Simulation summary

formula, symmetry, system, method, remark, result
carbon, "Fd-3m, no. 227", "tensile axis ∥ [210], all other σ_ij = 0", RPBE, past the first instability in r2SCAN, true tensile stress (at 20% tensile strain) 117.0 GPa; true tensile stress (at 22.5% tensile strain) 119.2 GPa; true tensile stress (at 25% tensile strain) 118.9 GPa; true tensile stress (at 27.5% tensile strain) 116.2 GPa
wurtzite GaN with Be on 6.25% of the cation sites and compensating vacancies on 2.08% of the N sites, -, "stress-free, one quasi-random Ga45Be3N47 cell", DFT (PBEsol), not checked against measurements, static permittivity perpendicular to c (at fixed strain) 10.16; static permittivity along c (at fixed strain) 11.20
N2H4* → NH2NH* + H* on Ir(111) precovered with 7.8 F/nm², -, in-plane cell area 1.03 nm², rev-vdW-DF2, "the barrier may be too high, as the path starts above the reactants' lowest state", N-H distance in the transition state (breaking bond) 1.55 Å; magnitude of the transition state's imaginary frequency (rigid slab) 1021 cm-1; net Bader charge on the adsorbate in the transition state 0.28 e; zero-point correction to the forward barrier -0.23 eV
gaseous Al(hmds)3, -, hmds: bis(trimethylsilyl)amido, PBE0-D3(BJ), -, Al-N distance (centre to ligand) 1.808 Å; intrinsic atomic orbital charge on the central Al 1.19 e; Bader charge on the central Al 2.45 e
Al + Sc system (two neutral atoms in free space), -, "state: lowest found, energy reference: free atoms", scalar-relativistic LDA, not checked against measurements, interaction energy (0.15 Å apart) 9661.6 eV; interaction energy (0.2 Å apart) 5532.8 eV; interaction energy (0.25 Å apart) 3479.0 eV; interaction energy (0.3 Å apart) 2369.4 eV; interaction energy (0.35 Å apart) 1687.2 eV; interaction energy (0.4 Å apart) 1186.6 eV
"Gd,Si-codoped polar orthorhombic (Pca2_1) HfO2 with Gd on 6.25% and Si on 3.12% of the cation sites and compensating vacancies on 1.56% of the O sites", -, "relaxed lattice parameters and positions (zero stress), one Hf29Gd2SiO63 SQS, no configurational averaging", r2SCAN meta-GGA, not checked against measurements, mean optical permittivity 4.60
gaseous AlF(OH), -, name: fluoro(hydroxo)aluminium, ωB97M-V//ωB97X-D3(BJ), not checked against measurements, vertical ionization energy 8.74 eV; adiabatic ionization energy 7.83 eV; vertical electron affinity 1.48 eV; adiabatic electron affinity 1.75 eV; anion vertical detachment energy 2.02 eV
gaseous 2-C4F6, -, name: hexafluoro-2-butyne, PBE0-D3(BJ)//ωB97X-D3(BJ), -, vertical ionization energy 12.39 eV; adiabatic ionization energy 11.93 eV
bare copper(111), -, "HfCl4 adsorbed on a full inhibitor layer of 1,2,4-triazole (bound by triazole → C2H2N3* + ½ H2; 5.4 per nm²), less one molecule per cell,, cell footprint 1.48 nm², gas pressure set to 10 Pa", transition-state theory on rev-vdW-DF2//r2SCAN+rVV10, "not checked against measurements; the inhibitors move aside, over an unknown barrier; with estimated vibrations", "log10 of the equilibrium fractional coverage by the intact molecule, ignoring reactions (250 °C) -0.1"
an isolated pair of neutral Mg and Rh atoms, -, "lowest electronic state found, spin-unrestricted", scalar-relativistic r2SCAN, -, expectation value of S² (0.5 Å apart) 0.76; expectation value of S² (0.6 Å apart) 1.26; expectation value of S² (0.7 Å apart) 3.78; expectation value of S² (0.8 Å apart) 0.76; expectation value of S² (0.9 Å apart) 0.77; expectation value of S² (1 Å apart) 0.76
gas-phase WH2F fragmenting into WHF and atomic hydrogen, -, -, B2GP-PLYP-D3(BJ)//ωB97X-D3(BJ), not checked against measurements, bond dissociation energy at 0 K 3.00 eV
amorphous Al2O3 with 7.2 OH per 100 Å² of surface, -, "SnCl4 adsorbed, A = 1.11 nm² per cell", transition-state theory on rev-vdW-DF2//r2SCAN+rVV10, not checked against measurements; one patch of a glass that a learned potential made; the slab has a lower form, Arrhenius activation energy of molecular desorption (250 °C) 1.13 eV; log10 of the rate constant of molecular desorption in s⁻¹ (150 °C) 4.3; log10 of the rate constant of molecular desorption in s⁻¹ (250 °C) 6.9; log10 of the rate constant of molecular desorption in s⁻¹ (350 °C) 8.6; log10 of the rate constant of molecular desorption in s⁻¹ (450 °C) 9.8